Simulation summary

formula  system  method  remark  hydrogen binding energy (positive when bound, relative to the free atom) for a charge-conserving reaction at q = +5 [eV]  hydrogen binding energy (positive when bound, relative to the free atom) for a charge-conserving reaction at q = +4 [eV]  E_b(H) at E_F = E_V of a-InGaZnO₄ (vs. free H atom, E_b > 0 means bound) [eV]  dissociation energy for release of a free H atom, E_F at midgap of a-InGaZnO₄ [eV]
nitrogen on the oxygen site with added hydrogen near the interface of a-SiO₂ on a-InGaZnO₄  at a depth of 6.3 Å in amorphous InGaZnO₄ from interface 2  r2SCAN  one site in one model; includes a wider rearrangement of the stack; an unsure charge correction; its depth differs with its charge; the passivant doesn't stay bonded at the defect; not checked against measurements  3.75  3.54  4.82  4.07